At the ωB97X-D3(BJ) level, gaseous MgH(NEtMe) (name: (ethylmethylamido)hydridomagnesium) shows a Mg-H distance (center to ligand) of 1.700 Å, a Mg-N distance of 1.904 Å and a H-Mg-N angle of 177 degrees.

According to ωB97X-D3(BJ), gaseous MgH(NHMe)⁺ (doublet, cation of: hydrido(methylamido)magnesium) has a Mg-H distance (center to ligand) of 1.657 Å, a Mg-N distance of 2.085 Å and a H-Mg-N angle of 177 degrees.